First-principles data

compound	symmetry	system	theory	remark	result
RhCuAl$_{4}$ intermetallic	I422, no. 97	uniaxial [001] strain of +3.6%	PET-OMAD-S (machine-learned potential)	-	strain energy per atom 6.829 meV/atom; uniaxial stress σ (positive in tension) 3.783 GPa
Sr2MnGe2O8	P4bm	-	DFT-r2SCAN	-	largest on-site spin moment 2.660 μB
GeSi$_{2}$	C2/m, no. 12	-	PW91	-	calculated lowest direct band-gap energy E$_{dir}$ 1.155 eV
MgW$_{2}$ intermetallic	Fd-3m, no. 227	-	PW91	-	V/N 18.4 Å³/atom
GeO$_{4}$Zr	I-4m2, no. 119	-	DFT-PBEsol	-	E$_{form}$ -2.53 eV/atom
AsI$_{4}$Li	C2/m, no. 12	-	PBE+D3(BJ)	without LO-TO splitting	highest Γ-point phonon frequency 258 cm⁻¹
Hf2Ti3N5	C2/m	-2.4% biaxial strain in the (001) plane, other dimensions held	DFT-PBEsol	-	calculated energy band gap 0.00 eV
Pb3S2Se	P-3m1	-	DFT (LDA)	-	lattice constant a 4.185 angstrom; c 10.24 angstrom; density ρ 8.174 g/cc; mean nearest-neighbour distance 2.945 angstrom; shortest S–X distance (X in the first shell) 2.932 angstrom; d$_{max}$ from S to its first coordination shell 2.934 angstrom
GeZn2O3	P3m1	-	optB86b-vdW	-	effective mass of electrons 0.82 mₑ
MoS$_{5}$SeW$_{2}$	-	nanosheet, uniaxial Δa/a$_{0}$ = -0.5%, with a the shortest lattice vector	HSE06@PBE	doubtful	VBM depth below vacuum 5.94 eV
CaO$_{4}$S	F-43m, no. 216	-	RPBE	-	calculated lowest direct band-gap energy E$_{dir}$ 4.766 eV
CdHgSTe	P3m1	+2.4% uniaxial strain along [0001]	DFT-PBEsol	-	lattice constant a 4.323 angstrom; c 7.340 angstrom; density ρ 6.608 g/cc; mean nearest-neighbour distance 2.622 angstrom; shortest Te–X distance (X in the first shell) 2.775 angstrom; d$_{max}$ from Te to its first coordination shell 2.841 angstrom